{"compound": "SeF6", "space_group": "Im-3m", "system": "at 6 GPa", "method": "HSE06+D3", "theoretical band gap [eV]": 7.0}
{"compound": "ordered NbSe0.5S0.5", "space_group": "Cm", "system": "+1% (001) biaxial strain", "method": "DFT (PBEsol)", "theoretical band gap [eV]": 0.0}
{"compound": "C20H8Cl4N2", "space_group": "P21/c", "method": "HSE06+D3(BJ)", "theoretical band gap [eV]": 0.9}
{"compound": "InAu5", "space_group": "P-62m", "method": "r2SCAN+D4", "theoretical band gap [eV]": 0.0}
{"compound": "In2LaNaI6", "space_group": "R3", "method": "RS-DDH", "theoretical band gap [eV]": 3.5}
{"compound": "Fe8Co4SnGe3", "space_group": "P-43m", "method": "PBEsol+DMFT", "theoretical band gap [eV]": 0.0}
{"compound": "LaYBi2", "space_group": "P4/mmm", "method": "r2SCAN meta-GGA", "theoretical band gap [eV]": 0.0}
{"compound": "Sr3Mg2Bi4", "space_group": "C2/m", "method": "M06-SX", "theoretical band gap [eV]": 0.0}
{"compound": "Cd3HgTe4", "space_group": "Fmm2", "system": "-0.75% uniaxial strain along [110]", "method": "HSE06 hybrid DFT", "theoretical band gap [eV]": 1.1, "measured": "Cd0.75Hg0.25Te (alloy, F-43m): optical gap = 1.15 eV (film, electrodeposited as x = 0.72, annealed at 300 C with Hg loss, optical absorption)"}
{"compound": "Nb2W4Mo3", "space_group": "P-3m1", "method": "HSE06 hybrid DFT", "theoretical band gap [eV]": 0.0}
{"compound": "Pd2Mo", "space_group": "Cmcm", "method": "PBEsol+DMFT", "theoretical band gap [eV]": 0.0}
{"compound": "NiPd3InSb", "space_group": "P3m1", "method": "r2SCAN meta-GGA", "theoretical band gap [eV]": 0.0}
{"compound": "Be2CuAlTe4", "space_group": "I-42m", "method": "HSE06 hybrid DFT", "theoretical band gap [eV]": 2.4}
{"compound": "Li6PO5I", "space_group": "F-43m", "system": "+3% biaxial strain in the (001) plane", "method": "DFT-LDA", "theoretical band gap [eV]": 5.0}
{"compound": "SrCu2SiS4", "space_group": "P-42c", "system": "at 1.5 GPa", "method": "HSE06 hybrid DFT", "theoretical band gap [eV]": 2.0, "measured": "SrCu2SiS4 (trigonal) at ambient pressure: band gap = 3.4 eV"}
{"compound": "Co3AgCu4", "space_group": "Pmm2", "system": "on the lattice of Pt3AgCu4", "method": "DFT-LDA", "theoretical band gap [eV]": 0.0}
{"compound": "Al3Ga2AsSb4", "space_group": "Cm", "method": "HSE06 hybrid DFT", "theoretical band gap [eV]": 1.1}
{"compound": "NbTaSe", "space_group": "P4mm", "system": "P4mm-ordered, unlike-pair fraction 54%", "method": "HSE06+D3(BJ)", "theoretical band gap [eV]": 0.0}
{"compound": "AlMg2NaSeS3", "space_group": "Cm", "system": "+2% (010) biaxial strain, out-of-plane dimension fixed", "method": "HSE06 hybrid DFT", "theoretical band gap [eV]": 3.9}
{"compound": "Ru2BC3", "space_group": "Fmm2", "method": "r2SCAN meta-GGA", "theoretical band gap [eV]": 0.0}
{"compound": "BiBa2SbO6", "space_group": "Cm", "method": "HSE06 hybrid DFT", "theoretical band gap [eV]": 1.3}
{"compound": "InSc2LuN4", "space_group": "P2/m", "method": "B3LYP", "theoretical band gap [eV]": 2.3}
{"compound": "WMoZrO8", "space_group": "Cm", "system": "uniaxially strained by -1.5% along [010]", "method": "HSE06 hybrid DFT", "theoretical band gap [eV]": 4.2}
{"compound": "In3AlScYTe6", "space_group": "C2", "system": "C2-ordered, unlike-pair fraction 40%", "method": "r2SCAN meta-GGA", "theoretical band gap [eV]": 0.0}